hydrogenated amorphous carbon (a-C:H) with 36% H (modelled as C96H54), one CH4 molecule by PBE0-D3(BJ) on r2SCAN+rVV10 geometries (remark: not checked against measurements; the glass is a bond-switching model) => ΔE_sol (free gas → lowest-energy site, negative if exothermic, median over 5 cells) -0.29 eV
amorphous SiBCN with 8% H (modelled as Si28B24N54C8H10), one HF molecule by r2SCAN on r2SCAN+rVV10 geometries (remark: not checked against measurements; the glass is a bond-switching model; for the intact gas, which may also react with the glass) => ΔE_sol (free gas → lowest-energy site, negative if exothermic, median over 5 cells) -0.63 eV
Si44N62H26 model of a-SiN:H with 20% hydrogen content, one CO molecule by PBE0-D3(BJ) on r2SCAN+rVV10 geometries (remark: not checked against measurements; the glass is a bond-switching model; for the intact gas, which may also react with the glass) => ΔE_sol (free gas → lowest-energy site, negative if exothermic, median over 5 cells) -0.08 eV
B- and P-doped silica glass with B:P:Si = 3:2:14 (simulated as Si28B6P4O75), one Ne atom by rev-vdW-DF2 on r2SCAN+rVV10 geometries (remark: not checked against measurements; the glass is a bond-switching model) => ΔE_sol (free gas → lowest-energy site, negative if exothermic, median over 5 cells) -0.10 eV
Si4O5N2 with an amorphous structure, one HCl molecule by PBE0-D3(BJ) on r2SCAN+rVV10 geometries (remark: not checked against measurements; a learned potential made the glass; for the intact gas, which may also react with the glass) => ΔE_sol (free gas → lowest-energy site, negative if exothermic, median over 5 cells) -0.27 eV
Si3N4 with an amorphous structure, one Ar atom by rev-vdW-DF2 on r2SCAN+rVV10 geometries (remark: not checked against measurements; a learned potential made the glass) => ΔE_sol (free gas → lowest-energy site, negative if exothermic, median over 5 cells) 1.21 eV
7 at.% F-doped silica glass (SiOF) modeled as Si36F8O68, one Ar atom by r2SCAN+rVV10 (remark: not checked against measurements; the glass is a bond-switching model) => ΔE_sol (free gas → lowest-energy site, negative if exothermic, median over 5 cells) -0.26 eV, median of the minimum-energy-site solution energies of 5 cells (ZPVE included, free gas as reference, negative means bound) -0.25 eV
Al2O3 with an amorphous structure, one Ar atom by r2SCAN+rVV10 (remark: not checked against measurements; a learned potential made the glass; in some cells counted from a lower form of the glass) => ΔE_sol (free gas → lowest-energy site, negative if exothermic, median over 5 cells) 1.10 eV, median of the minimum-energy-site solution energies of 5 cells (ZPVE included, free gas as reference, negative means bound) 1.13 eV
hydrogenated amorphous silicon carbonitride (SiCN:H) with 21% H (modelled as Si46N32C26H28), one He atom by PBE0-D3(BJ) on r2SCAN+rVV10 geometries (remark: not checked against measurements; the glass is a bond-switching model) => ΔE_sol (free gas → lowest-energy site, negative if exothermic, median over 5 cells) -0.03 eV
hydrogenated amorphous silicon carbide (SiC:H) with 42% H (modelled as Si40C44H60), one He atom by r2SCAN on r2SCAN+rVV10 geometries (remark: not checked against measurements; the glass is a bond-switching model) => ΔE_sol (free gas → lowest-energy site, negative if exothermic, median over 5 cells) 0.04 eV
amorphous Al3O3N, one Ar atom by rev-vdW-DF2 on r2SCAN+rVV10 geometries (remark: not checked against measurements; a learned potential made the glass) => ΔE_sol (free gas → lowest-energy site, negative if exothermic, median over 5 cells) 2.07 eV
SiO2 with an amorphous structure, one triplet O2 molecule by r2SCAN+rVV10 (remark: a learned potential made the glass; the search can miss sites where the gas takes an electron or reacts) => ΔE_sol (free gas → lowest-energy site, negative if exothermic, median over 5 cells) -0.30 eV, median of the minimum-energy-site solution energies of 5 cells (ZPVE included, free gas as reference, negative means bound) -0.28 eV
organosilicate glass (SiCOH) with two methyl groups to three Si (modelled as Si27C18O45H54), one Ne atom by PBE0-D3(BJ) on r2SCAN+rVV10 geometries (remark: not checked against measurements; the glass is a bond-switching model) => ΔE_sol (free gas → lowest-energy site, negative if exothermic, median over 5 cells) -0.09 eV
amorphous Al2SiO5, one triplet O2 molecule by r2SCAN+rVV10 (remark: not checked against measurements; a learned potential made the glass; the search can miss sites where the gas takes an electron or reacts; in some cells counted from a lower form of the glass) => ΔE_sol (free gas → lowest-energy site, negative if exothermic, median over 5 cells) 0.00 eV, median of the minimum-energy-site solution energies of 5 cells (ZPVE included, free gas as reference, negative means bound) 0.05 eV
organosilicate glass (SiCOH) with CH2 as a quarter of its bridges (modelled as Si32C16O48H32), one CO molecule by PBE0-D3(BJ) on r2SCAN+rVV10 geometries (remark: not checked against measurements; the glass is a bond-switching model) => ΔE_sol (free gas → lowest-energy site, negative if exothermic, median over 5 cells) -0.32 eV
amorphous SiO2 with one OH group to six Si (modelled as Si36O75H6), one Ar atom by PBE0-D3(BJ) on r2SCAN+rVV10 geometries (remark: not checked against measurements; the glass is a bond-switching model) => ΔE_sol (free gas → lowest-energy site, negative if exothermic, median over 5 cells) -0.23 eV
a-SiOCN (11 at.% H, Si40O40N18C10H14 supercell), one H2 molecule by r2SCAN+rVV10 (remark: not checked against measurements; the glass is a bond-switching model) => ΔE_sol (free gas → lowest-energy site, negative if exothermic, median over 5 cells) -0.14 eV, median of the minimum-energy-site solution energies of 5 cells (ZPVE included, free gas as reference, negative means bound) -0.08 eV
HfSiO4 with an amorphous structure, one He atom by PBE0-D3(BJ) on r2SCAN+rVV10 geometries (remark: not checked against measurements; a learned potential made the glass) => ΔE_sol (free gas → lowest-energy site, negative if exothermic, median over 5 cells) -0.06 eV
amorphous silicon oxycarbide with 9% C and no H (modelled as Si42C10O64), one NO molecule by r2SCAN on r2SCAN+rVV10 geometries (remark: not checked against measurements; the glass is a bond-switching model; the search can miss sites where the gas takes an electron or reacts) => ΔE_sol (free gas → lowest-energy site, negative if exothermic, median over 5 cells) -0.14 eV
Si22C22O33H66 supercell representing low-k OSG (SiCOH) with one terminal methyl per Si, one NH3 molecule by rev-vdW-DF2 on r2SCAN+rVV10 geometries (remark: not checked against measurements; the glass is a bond-switching model) => ΔE_sol (free gas → lowest-energy site, negative if exothermic, median over 5 cells) -0.38 eV
amorphous hydrogenated silicon carbonitride (a-SiCN:H) containing 39 at.% hydrogen (Si36N22C28H54 model), one Xe atom by r2SCAN on r2SCAN+rVV10 geometries (remark: not checked against measurements; the glass is a bond-switching model) => ΔE_sol (free gas → lowest-energy site, negative if exothermic, median over 5 cells) 0.12 eV
amorphous HfO2, one H2O molecule by r2SCAN on r2SCAN+rVV10 geometries (remark: not checked against measurements; a learned potential made the glass; for the intact gas, which may also react with the glass) => ΔE_sol (free gas → lowest-energy site, negative if exothermic, median over 5 cells) -0.30 eV
InGaZnO4 with an amorphous structure, one H2 molecule by PBE0-D3(BJ) on r2SCAN+rVV10 geometries (remark: not checked against measurements; a learned potential made the glass; for the intact gas, which may also react with the glass; in some cells the energy may include a settling of the glass) => ΔE_sol (free gas → lowest-energy site, negative if exothermic, median over 5 cells) 0.16 eV
Si2N2O with an amorphous structure, one Ar atom by r2SCAN+rVV10 (remark: not checked against measurements; a learned potential made the glass; in some cells counted from a lower form of the glass) => ΔE_sol (free gas → lowest-energy site, negative if exothermic, median over 5 cells) 0.27 eV, median of the minimum-energy-site solution energies of 5 cells (ZPVE included, free gas as reference, negative means bound) 0.29 eV